Y4PtCu3 [Pmm2, orthorhombic]
functional: LDA
remark: doubtful: it includes the strain energy of another functional's geometry
E_form: -0.49 eV/atom

NiAgCu2 [R3m, rhombohedral]
functional: HSE06
remark: doubtful: it includes the strain energy of another functional's geometry
E_form: 0.13 eV/atom

Ca2Cd2P3 [C2/m, monoclinic]
functional: r2SCAN
E_form: -0.84 eV/atom

zircon-type ScAsO4 [I41/amd]
functional: PBEsol
E_form: -2.27 eV/atom

Zn5S2SeTe2 [Cm]
functional: HSE06
E_form: -0.77 eV/atom

Hf3Zr2S2Se8 [Cm]
functional: r2SCAN+rVV10
E_form: -1.62 eV/atom

BaPb4Te2S3 [Imm2, orthorhombic]
functional: r2SCAN
E_form: -0.89 eV/atom

CaCuPtGe2 [I-4m2, tetragonal]
functional: PBEsol
E_form: -0.59 eV/atom

Mg2Y2Ag3Au [I4mm]
functional: PBEsol
E_form: -0.39 eV/atom

Ti2SnS2SeTe3 [P1, triclinic]
functional: MS-B86bl
remark: doubtful: it includes the strain energy of another functional's geometry
E_form: -0.67 eV/atom

Sr4Ca3Zn2 [C2/m, monoclinic]
functional: r2SCAN
E_form: -0.06 eV/atom

Pd5Al6 [C2/m, monoclinic]
functional: r2SCAN
E_form: -0.84 eV/atom

MgZr3Sc3Sn [Pm, monoclinic]
functional: PET-OMat-S (machine-learned potential)
E_form: -0.18 eV/atom

Y2IrNiAl [Imm2, orthorhombic]
functional: r2SCAN
E_form: -0.78 eV/atom

Ir7Ga [Fm-3m]
functional: r2SCAN+SOC
E_form: -0.08 eV/atom

Co3GaAl2 [P4/mmm]
functional: LDA
remark: doubtful: it includes the strain energy of another functional's geometry
E_form: -0.59 eV/atom

Y6Au5Sn [Cmmm, orthorhombic]
functional: r2SCAN
E_form: -0.90 eV/atom

Rh3Cu4 [I4/mmm, tetragonal]
functional: r2SCAN
E_form: 0.05 eV/atom

TaPt2SeS4Te [Cm, monoclinic]
functional: r2SCAN+D3(BJ)
E_form: -0.58 eV/atom

Sn2MnTe4 [C2/m]
functional: MACE-MPA-0 (machine-learned potential)
E_form: -0.22 eV/atom

Ti3Ag [P4/nmm, tetragonal]
functional: PBEsol
E_form: -0.01 eV/atom

Y3Si2 [P4/mbm]
functional: LDA
E_form: -0.79 eV/atom

Hf3TaS2Te5Se [Pm]
functional: HSE06+D3(BJ)
remark: doubtful: it includes the strain energy of another functional's geometry
E_form: -1.06 eV/atom

β-YPS
functional: LDA
remark: doubtful: it includes the strain energy of another functional's geometry
E_form: -3.55 eV/atom